Relaxed structures from a DFT study of these cases:
- a 2-atom Co cluster on α-cristobalite SiO2(101) with 4.9 NH2 per nm²
- a single Co adatom on α-cristobalite SiO2(101) with 4.9 NH2 per nm²
- a 3-atom Co cluster on α-cristobalite SiO2(101) with 4.9 NH2 per nm²
- a 4-atom Co cluster on α-cristobalite SiO2(101) with 4.9 NH2 per nm²
- a 5-atom Co cluster on α-cristobalite SiO2(101) with 4.9 NH2 per nm²
- a 6-atom Co cluster on α-cristobalite SiO2(101) with 4.9 NH2 per nm²

They can include metastable forms and reference structures, such as a clean host or a free molecule. Learned potentials proposed many of the starting structures, and made any amorphous part.

A slab (Co6H24N8O56Si32, net moment 14 μB), relaxed in r2SCAN+rVV10 with the first 40 atoms held:
126
Lattice="12.8567 0 0 -2.0524 12.6918 0 0 0 27.6" pbc="T T F"
H 7.08 2.814 2
H 3.353 5.987 2
H -0.375 9.16 2
H 8.755 12.333 2
H 1.73 0.184 2.474
H 10.859 3.357 2.474
H 7.132 6.53 2.474
H 3.405 9.703 2.474
O 5.86 1.102 3.332
O 2.133 4.275 3.332
O 11.262 7.448 3.332
O 7.535 10.621 3.332
Si 6.589 2.542 3.355
Si 2.862 5.715 3.355
Si -0.866 8.888 3.355
Si 8.264 12.061 3.355
Si 2.254 0.294 3.843
O 9.267 0.518 3.774
Si 11.383 3.467 3.843
O 5.539 3.691 3.774
Si 7.656 6.64 3.843
O 1.812 6.864 3.774
Si 3.929 9.813 3.843
O 10.941 10.037 3.774
O 0 2.816 3.898
O 9.129 5.989 3.898
O 5.402 9.162 3.898
O 1.675 12.335 3.898
Si 5.232 0.017 4.345
O 2.383 1.84 4.29
Si 1.505 3.19 4.345
O 11.512 5.013 4.29
Si 10.634 6.363 4.345
O 7.785 8.186 4.29
Si 6.907 9.536 4.345
O 4.058 11.359 4.29
O 7.806 2.578 4.414
O 4.078 5.75 4.414
O 0.351 8.923 4.414
O 9.48 12.096 4.414
Si 9.104 1.722 4.839
Si 10.778 11.242 4.836
O 10.409 2.673 4.866
Si 5.377 4.892 4.85
O 6.68 5.847 4.864
Si 1.651 8.063 4.858
O 2.954 9.021 4.864
O -0.774 12.193 4.866
O 5.263 0.66 5.827
O 1.536 3.797 5.84
O 10.649 6.977 5.84
O 6.931 10.161 5.84
O 8.899 1.119 6.317
O 5.181 4.309 6.342
O 10.548 10.65 6.314
O 1.491 7.485 6.36
Si 4.702 0.359 7.306
Si 0.968 3.55 7.328
O 9.336 5.266 7.347
Si 10.101 6.687 7.329
O 5.686 8.395 7.325
Si 6.397 9.842 7.326
O 1.936 11.606 7.289
O 0.23 2.11 7.374
O 3.647 1.496 7.745
O -0.072 4.724 7.689
Si 9.52 1.262 7.8
Si 5.782 4.43 7.84
O 9.05 7.837 7.76
O -0.161 10.128 7.762
Si -1.63 10.776 7.77
O 5.333 10.971 7.79
O 10.99 0.601 7.852
O 7.258 3.778 7.911
Si 2.063 7.621 7.872
O 3.539 6.974 8
O -1.502 12.327 8.228
Si 12.487 0.958 8.339
O 9.666 2.804 8.251
O 5.902 5.971 8.318
O 2.174 9.167 8.333
Si 1.309 10.532 8.331
O 5.925 0.406 8.365
O 2.188 3.601 8.389
Si 8.772 4.148 8.374
O 11.318 6.738 8.387
Si 5.06 7.36 8.405
O 7.61 9.876 8.398
O 8.513 0.484 8.787
Si 3.461 2.697 8.819
O 4.792 3.623 8.831
Si -0.242 5.87 8.835
Si 8.946 9.067 8.809
O 10.286 9.955 8.784
Si 5.16 12.225 8.792
O 1.074 6.815 8.866
N 5.143 8.101 9.934
N 1.337 11.213 9.889
N 12.481 1.423 10.015
N 8.959 4.685 9.983
H 0.808 12.067 10.027
H 12.133 2.365 10.195
H 5.881 8.745 10.19
N 3.096 2.018 10.345
H 8.424 5.489 10.281
H 0.556 1.371 10.427
N -0.479 5.181 10.366
N 5.026 11.674 10.428
N 8.824 8.605 10.473
H 4.729 10.708 10.527
H 8.919 3.969 10.698
H 11.42 5.019 10.652
H 1.195 10.602 10.68
H 3.812 1.448 10.777
H 4.76 7.661 10.756
H 8.008 8.091 10.781
H 9.654 8.158 10.852
H 2.729 2.651 11.042
H 4.425 12.231 11.027
H 0.095 5.459 11.145
Co 11.254 0.165 11.223
Co 6.973 11.958 11.287
Co 8.65 10.491 11.521
Co 9.923 0.439 13.015
Co 9.586 11.671 13.232
Co 7.415 10.887 13.358

A slab (Co6H24N8O56Si32, net moment 12 μB), relaxed in PBEsol with the first 40 atoms held:
126
Lattice="12.8567 0 0 -2.0524 12.6918 0 0 0 27.6" pbc="T T F"
H 7.08 2.814 2
H 3.353 5.987 2
H -0.375 9.16 2
H 8.755 12.333 2
H 1.73 0.184 2.474
H 10.859 3.357 2.474
H 7.132 6.53 2.474
H 3.405 9.703 2.474
O 5.86 1.102 3.332
O 2.133 4.275 3.332
O 11.262 7.448 3.332
O 7.535 10.621 3.332
Si 6.589 2.542 3.355
Si 2.862 5.715 3.355
Si -0.866 8.888 3.355
Si 8.264 12.061 3.355
Si 2.254 0.294 3.843
O 9.267 0.518 3.774
Si 11.383 3.467 3.843
O 5.539 3.691 3.774
Si 7.656 6.64 3.843
O 1.812 6.864 3.774
Si 3.929 9.813 3.843
O 10.941 10.037 3.774
O 0 2.816 3.898
O 9.129 5.989 3.898
O 5.402 9.162 3.898
O 1.675 12.335 3.898
Si 5.232 0.017 4.345
O 2.383 1.84 4.29
Si 1.505 3.19 4.345
O 11.512 5.013 4.29
Si 10.634 6.363 4.345
O 7.785 8.186 4.29
Si 6.907 9.536 4.345
O 4.058 11.359 4.29
O 7.806 2.578 4.414
O 4.078 5.75 4.414
O 0.351 8.923 4.414
O 9.48 12.096 4.414
Si 9.107 1.721 4.858
O 10.416 2.675 4.881
Si 5.383 4.887 4.854
O 6.68 5.856 4.877
Si 1.653 8.065 4.855
O 2.961 9.023 4.884
Si 10.787 11.236 4.871
O -0.768 12.2 4.881
O 5.207 0.675 5.834
O 1.508 3.869 5.809
O 10.715 7.036 5.819
O 6.858 10.062 5.894
O 5.234 4.226 6.325
O 8.909 1.148 6.36
O 1.455 7.478 6.353
O 10.645 10.675 6.391
O 9.332 5.327 7.212
Si 0.999 3.612 7.316
Si 10.096 6.756 7.283
Si 4.74 0.461 7.37
O 0.339 2.138 7.399
Si 6.388 9.951 7.449
O 1.964 11.708 7.476
O -0.093 4.729 7.747
O 9.042 7.926 7.666
O 11.065 0.667 7.842
Si 9.594 1.339 7.824
Si 5.87 4.498 7.801
O 5.531 8.61 7.761
O 5.433 11.201 7.828
O 3.686 1.607 7.855
O 7.329 3.815 7.947
Si 2.04 7.637 7.856
Si -1.618 10.823 7.904
O 6.029 6.099 7.999
O 3.495 6.93 7.985
O -0.127 10.201 8.04
O 9.772 2.905 8.219
O 6.024 0.585 8.343
O 2.266 3.792 8.298
Si 8.851 4.236 8.326
O 2.227 9.181 8.308
Si 12.541 1.053 8.415
O 11.266 6.78 8.414
O 7.673 9.988 8.442
O -1.508 12.369 8.388
Si 5.005 7.259 8.476
Si 1.4 10.573 8.488
Si 3.515 2.896 8.833
Si -0.284 5.915 8.842
Si 8.945 9.05 8.846
O 8.664 0.596 8.918
O 4.809 3.866 8.853
O 1.019 6.891 8.875
O 10.263 10.001 8.911
Si 5.241 12.435 8.883
N 9.147 4.935 9.9
H 9.224 5.965 9.911
N -0.231 1.683 10.008
N 1.691 11.109 10.084
H 12.137 2.574 10.153
N 4.988 7.197 10.228
H 10.031 4.572 10.294
H 1.656 12.106 10.326
N -0.594 5.219 10.383
N 8.822 8.264 10.353
H 2.184 1.866 10.473
N 3.048 2.438 10.458
N 4.88 11.917 10.513
H 8.068 7.609 10.59
H 3.962 11.437 10.556
H 4.14 7.583 10.657
H 5.799 7.619 10.699
H 12.34 1.046 10.755
H 0.178 4.691 10.794
H 1.377 10.55 10.876
H 5.598 11.321 10.944
H 2.859 3.276 11.034
Co 7.606 4.461 11.089
Co 5.652 5.259 11.148
H 11.897 5.853 11.097
H 9.181 8.713 11.192
Co 4.761 1.978 11.337
Co 6.671 0.954 11.58
Co 8.214 2.396 12.012
Co 6.188 3.277 12.289

A slab (Co6H24N8O56Si32, net moment 12 μB), relaxed in rev-vdW-DF2 with the first 40 atoms held:
126
Lattice="12.8567 0 0 -2.0524 12.6918 0 0 0 27.6" pbc="T T F"
H 7.08 2.814 2
H 3.353 5.987 2
H -0.375 9.16 2
H 8.755 12.333 2
H 1.73 0.184 2.474
H 10.859 3.357 2.474
H 7.132 6.53 2.474
H 3.405 9.703 2.474
O 5.86 1.102 3.332
O 2.133 4.275 3.332
O 11.262 7.448 3.332
O 7.535 10.621 3.332
Si 6.589 2.542 3.355
Si 2.862 5.715 3.355
Si -0.866 8.888 3.355
Si 8.264 12.061 3.355
Si 2.254 0.294 3.843
O 9.267 0.518 3.774
Si 11.383 3.467 3.843
O 5.539 3.691 3.774
Si 7.656 6.64 3.843
O 1.812 6.864 3.774
Si 3.929 9.813 3.843
O 10.941 10.037 3.774
O 0 2.816 3.898
O 9.129 5.989 3.898
O 5.402 9.162 3.898
O 1.675 12.335 3.898
Si 5.232 0.017 4.345
O 2.383 1.84 4.29
Si 1.505 3.19 4.345
O 11.512 5.013 4.29
Si 10.634 6.363 4.345
O 7.785 8.186 4.29
Si 6.907 9.536 4.345
O 4.058 11.359 4.29
O 7.806 2.578 4.414
O 4.078 5.75 4.414
O 0.351 8.923 4.414
O 9.48 12.096 4.414
Si 9.105 1.717 4.857
O 10.416 2.676 4.893
Si 5.381 4.894 4.851
O 6.69 5.851 4.891
Si 1.651 8.059 4.867
O 2.959 9.024 4.892
Si 10.782 11.233 4.875
O -0.766 12.196 4.892
O 5.207 0.663 5.848
O 1.548 3.828 5.845
O 10.68 6.976 5.849
O 6.917 10.171 5.848
O 8.886 1.105 6.342
O 5.181 4.276 6.331
O 1.457 7.442 6.358
O 10.616 10.639 6.381
O 0.347 2.032 7.341
Si 1.016 3.509 7.343
O 5.636 8.421 7.346
Si 4.745 0.338 7.37
O 9.449 5.231 7.416
Si 10.139 6.701 7.354
Si 6.395 9.857 7.356
O 1.99 11.566 7.396
O 11.094 0.543 7.743
O 9.06 7.85 7.729
Si 9.614 1.2 7.793
O 7.329 3.728 7.816
Si 5.866 4.427 7.796
O -0.081 4.618 7.795
Si 2.111 7.526 7.848
O 5.32 10.976 7.849
O 3.659 1.419 7.945
O 3.592 6.858 7.887
O -0.125 10.078 7.948
Si -1.612 10.736 7.885
O 9.759 2.751 8.277
O 6.055 5.973 8.255
O 2.267 9.072 8.341
O 6.026 0.445 8.36
Si 12.55 0.951 8.371
O 2.24 3.599 8.415
Si 8.816 4.072 8.371
O 11.38 6.798 8.407
Si 5.097 7.287 8.384
O 7.633 9.911 8.406
Si 1.399 10.447 8.422
O -1.463 12.279 8.395
O 8.706 0.363 8.837
O 4.854 3.687 8.811
Si 3.546 2.749 8.877
Si -0.239 5.842 8.864
O 1.133 6.732 8.878
Si 8.915 9.014 8.874
O 10.27 9.928 8.907
Si 5.244 12.261 8.855
N 12.533 1.603 9.956
N 5.241 7.826 10.006
N 1.608 11.027 10.028
H 11.957 2.437 10.094
N 8.792 4.56 10.056
H 8.409 5.502 10.216
H 1.245 11.953 10.25
H 4.647 8.6 10.303
H 9.746 4.563 10.448
N -0.65 5.186 10.398
N 8.667 8.331 10.417
N 4.964 11.882 10.538
N 3.467 2.352 10.583
H 12.337 0.952 10.718
H 5.241 7.095 10.725
H 7.697 8.163 10.693
H 4.013 11.529 10.717
H 2.949 1.503 10.824
H 0.016 4.542 10.826
H 1.379 10.389 10.79
H 5.647 11.252 10.97
H 3.05 3.109 11.138
H 11.881 5.841 11.109
H 9.228 8.639 11.206
Co 7.707 3.366 11.323
Co 5.445 2.559 11.371
Co 7.168 1.06 11.516
Co 6.068 4.432 12.474
Co 8.805 1.98 12.752
Co 6.716 2.473 13.295

A slab (Co6H24N8O56Si32, net moment 14 μB), relaxed in PBEsol with the first 40 atoms held:
126
Lattice="12.8567 0 0 -2.0524 12.6918 0 0 0 27.6" pbc="T T F"
H 7.08 2.814 2
H 3.353 5.987 2
H -0.375 9.16 2
H 8.755 12.333 2
H 1.73 0.184 2.474
H 10.859 3.357 2.474
H 7.132 6.53 2.474
H 3.405 9.703 2.474
O 5.86 1.102 3.332
O 2.133 4.275 3.332
O 11.262 7.448 3.332
O 7.535 10.621 3.332
Si 6.589 2.542 3.355
Si 2.862 5.715 3.355
Si -0.866 8.888 3.355
Si 8.264 12.061 3.355
Si 2.254 0.294 3.843
O 9.267 0.518 3.774
Si 11.383 3.467 3.843
O 5.539 3.691 3.774
Si 7.656 6.64 3.843
O 1.812 6.864 3.774
Si 3.929 9.813 3.843
O 10.941 10.037 3.774
O 0 2.816 3.898
O 9.129 5.989 3.898
O 5.402 9.162 3.898
O 1.675 12.335 3.898
Si 5.232 0.017 4.345
O 2.383 1.84 4.29
Si 1.505 3.19 4.345
O 11.512 5.013 4.29
Si 10.634 6.363 4.345
O 7.785 8.186 4.29
Si 6.907 9.536 4.345
O 4.058 11.359 4.29
O 7.806 2.578 4.414
O 4.078 5.75 4.414
O 0.351 8.923 4.414
O 9.48 12.096 4.414
Si 9.109 1.722 4.845
O 10.414 2.679 4.882
Si 5.382 4.891 4.864
O 6.685 5.853 4.881
Si 1.653 8.063 4.869
O 2.961 9.021 4.882
Si 10.781 11.239 4.853
O -0.768 12.194 4.882
O 1.563 3.8 5.844
O 6.907 10.171 5.838
O 5.285 0.63 5.854
O 10.607 6.985 5.854
O 8.906 1.106 6.322
O 10.569 10.649 6.346
O 5.214 4.307 6.368
O 1.466 7.502 6.383
Si 0.999 3.535 7.337
Si 6.414 9.876 7.348
Si 4.749 0.333 7.354
O 0.264 2.091 7.374
O 9.34 5.305 7.442
Si 10.121 6.721 7.382
O 5.701 8.422 7.397
O 1.999 11.565 7.357
O -0.058 4.705 7.691
O 11.029 0.577 7.837
Si 9.564 1.265 7.793
O 3.673 1.468 7.779
O -0.123 10.11 7.796
Si -1.592 10.78 7.808
O 5.342 10.996 7.833
Si 5.818 4.411 7.875
O 3.575 6.964 7.925
Si 2.083 7.597 7.888
O 9.085 7.861 7.903
O 7.297 3.758 7.978
O 9.745 2.814 8.225
O 7.678 9.998 8.348
O -1.444 12.332 8.271
Si 12.516 0.953 8.363
O 2.217 3.593 8.411
Si 8.821 4.134 8.439
O 5.948 5.954 8.377
O 11.391 6.772 8.383
Si 5.083 7.327 8.427
O 2.205 9.128 8.429
Si 1.34 10.507 8.402
O 5.946 0.407 8.456
O 8.557 0.524 8.811
Si -0.21 5.845 8.85
Si 3.485 2.677 8.852
O 4.822 3.609 8.874
O 1.138 6.758 8.911
Si 8.953 9.159 8.88
O 10.341 9.982 8.868
Si 5.214 12.246 8.862
N 12.494 1.447 10.038
N 5.231 7.933 10.029
N 1.356 11.187 9.97
N 9.056 4.572 10.078
H 0.837 12.063 10.08
H 12.206 2.426 10.186
H 4.649 8.743 10.253
N 3.106 2.006 10.385
N -0.505 5.117 10.363
H 0.576 1.351 10.457
H 8.515 5.349 10.457
N 5.123 11.76 10.525
H 11.358 4.952 10.568
N 8.611 8.867 10.562
H 9.046 3.789 10.741
H 7.661 8.501 10.724
H 1.122 10.567 10.746
H 3.832 1.439 10.826
H 5.126 7.246 10.777
H 5.45 10.813 10.761
H 4.244 11.942 11.017
H 2.737 2.657 11.08
H 9.292 8.317 11.094
Co 11.241 0.263 11.247
H -0.013 5.455 11.187
Co 8.558 10.76 11.544
Co 6.971 12.373 11.486
Co 10.105 0.802 13.115
Co 9.618 11.901 13.182
Co 7.469 11.355 13.437

A slab (Co6H24N8O56Si32, net moment 14 μB), relaxed in rev-vdW-DF2 with the first 40 atoms held:
126
Lattice="12.8567 0 0 -2.0524 12.6918 0 0 0 27.6" pbc="T T F"
H 7.08 2.814 2
H 3.353 5.987 2
H -0.375 9.16 2
H 8.755 12.333 2
H 1.73 0.184 2.474
H 10.859 3.357 2.474
H 7.132 6.53 2.474
H 3.405 9.703 2.474
O 5.86 1.102 3.332
O 2.133 4.275 3.332
O 11.262 7.448 3.332
O 7.535 10.621 3.332
Si 6.589 2.542 3.355
Si 2.862 5.715 3.355
Si -0.866 8.888 3.355
Si 8.264 12.061 3.355
Si 2.254 0.294 3.843
O 9.267 0.518 3.774
Si 11.383 3.467 3.843
O 5.539 3.691 3.774
Si 7.656 6.64 3.843
O 1.812 6.864 3.774
Si 3.929 9.813 3.843
O 10.941 10.037 3.774
O 0 2.816 3.898
O 9.129 5.989 3.898
O 5.402 9.162 3.898
O 1.675 12.335 3.898
Si 5.232 0.017 4.345
O 2.383 1.84 4.29
Si 1.505 3.19 4.345
O 11.512 5.013 4.29
Si 10.634 6.363 4.345
O 7.785 8.186 4.29
Si 6.907 9.536 4.345
O 4.058 11.359 4.29
O 7.806 2.578 4.414
O 4.078 5.75 4.414
O 0.351 8.923 4.414
O 9.48 12.096 4.414
Si 9.107 1.719 4.853
O 10.417 2.678 4.892
Si 5.379 4.888 4.868
O 6.687 5.85 4.892
Si 1.65 8.061 4.871
O 2.962 9.02 4.893
Si 10.779 11.235 4.859
O -0.766 12.194 4.892
O 1.557 3.814 5.845
O 6.913 10.172 5.845
O 5.282 0.636 5.856
O 10.63 6.992 5.853
O 8.9 1.099 6.332
O 10.56 10.623 6.344
O 5.186 4.286 6.365
O 1.442 7.475 6.374
Si 0.995 3.524 7.339
Si 4.741 0.325 7.356
O 0.289 2.059 7.354
O 9.357 5.257 7.382
Si 10.116 6.692 7.367
O 5.698 8.389 7.369
Si 6.409 9.85 7.351
O 1.997 11.549 7.35
O -0.084 4.671 7.721
O 11.039 0.548 7.83
Si 9.569 1.238 7.805
O 3.654 1.451 7.79
O -0.114 10.06 7.778
Si -1.588 10.733 7.804
O 5.324 10.961 7.845
O 7.302 3.707 7.917
Si 5.823 4.377 7.863
O 3.576 6.902 7.869
Si 2.089 7.558 7.867
O 9.051 7.819 7.869
Si 12.535 0.921 8.347
O 9.754 2.786 8.262
O -1.432 12.289 8.268
O 2.217 3.593 8.415
Si 8.815 4.111 8.404
O 5.976 5.925 8.362
O 11.362 6.744 8.407
Si 5.077 7.284 8.394
O 2.243 9.096 8.398
O 7.661 9.958 8.376
Si 1.352 10.466 8.385
O 5.944 0.399 8.458
O 8.562 0.486 8.819
Si 3.48 2.667 8.864
O 4.832 3.585 8.88
Si -0.222 5.832 8.87
O 1.137 6.739 8.903
Si 8.945 9.103 8.874
O 10.339 9.925 8.855
Si 5.206 12.222 8.868
N 12.507 1.419 10.023
N 8.978 4.626 10.034
N 5.159 7.892 10.005
N 1.354 11.118 9.969
H 0.79 11.959 10.116
H 12.167 2.377 10.18
H 4.483 8.622 10.237
H 8.416 5.417 10.346
H 0.589 1.365 10.444
N 3.097 2.002 10.403
N -0.479 5.146 10.411
N 5.126 11.702 10.531
N 8.656 8.747 10.557
H 8.953 3.884 10.739
H 11.406 4.998 10.69
H 5.144 7.193 10.748
H 1.179 10.469 10.736
H 5.23 10.696 10.691
H 3.804 1.407 10.836
H 7.708 8.405 10.754
H 9.342 8.147 11.024
H 2.747 2.654 11.106
H 4.318 12.025 11.07
H 0.096 5.434 11.198
Co 11.287 0.174 11.279
Co 7.019 12.208 11.527
Co 8.673 10.647 11.624
Co 10.12 0.724 13.147
Co 9.707 11.864 13.256
Co 7.553 11.243 13.522
